Q: What does PET-OMat-S+D3(BJ) (machine-learned potential) give for Cd_Bi in tetradymite-type Bi2Se2Te (sublattice concentration 1/14)?
A: The substitution energy E_sub is 0.14 eV.

Task: estimate the vdW-DF result for Si_W in huanzalaite (magnesium tungstate) (sublattice concentration 1/4) (remark: doubtful: it includes the strain energy of another functional's geometry).
Answer: substitution energy E_sub 4.06 eV

Task: estimate the r2SCAN meta-GGA result for In substituting for Na (6-fold site) in Na2AuSn3 (P63/mmc) (1 in 8).
Answer: substitution energy E_sub 1.22 eV

Q: What does rVV10 give for Al_Cu in orthorhombic copper germanate (Pmma) (sublattice concentration 1/8) (remark: not the ground state)?
A: The substitution energy E_sub is -5.50 eV.

Q: What does SG4 give for Pb_Zr (site 4 of 4) in trigonal Zr5Te6 (P-3m1) (sublattice concentration 1/15) (remark: doubtful: it includes the strain energy of another functional's geometry)?
A: The substitution energy E_sub is 2.64 eV.

Task: estimate the optPBE-vdW result for Au_Pd (site 2 of 4) in tetragonal YV2Pd9 (P4/mmm) (sublattice concentration 1/18) (remark: doubtful: it includes the strain energy of another functional's geometry).
Answer: substitution energy E_sub 0.22 eV

Q: What does DFT-LDA give for Al_Zn (site 2 of 5) in trigonal MgZn5Te6 (P3m1) (sublattice concentration 1/15) (remark: doubtful: it includes the strain energy of another functional's geometry)?
A: The substitution energy E_sub is 0.77 eV.

Task: estimate the r2SCAN meta-GGA result for P_C (next to 3 Mo and 3 Ti) in trigonal TiMo3C2N2 (P3m1) (sublattice concentration 1/8).
Answer: substitution energy E_sub 0.22 eV

Task: estimate the r²SCAN+rVV10 result for Bi_Si in tetragonal Hf3Si2 (P4/mbm) (sublattice concentration 1/12).
Answer: substitution energy E_sub 2.44 eV

Task: estimate the mBEEF result for P_S (site 4 of 4) in rhombohedral TaWS4 (R3m) (sublattice concentration 1/16) (remark: doubtful: it includes the strain energy of another functional's geometry).
Answer: substitution energy E_sub 2.16 eV

Q: What does AM05 give for Ag_Au (next to 2 Au, 2 In and 6 Ni) in monoclinic Ni2Au2In (C2/c) (sublattice concentration 1/12) (remark: doubtful: it includes the strain energy of another functional's geometry)?
A: The substitution energy E_sub is 0.31 eV.

Q: What does r²SCAN+rVV10 give for Sb substituting for Ge (site 2 of 3) in TiGe3O8 (Pmmm) (1 in 9)?
A: The substitution energy E_sub is 1.89 eV.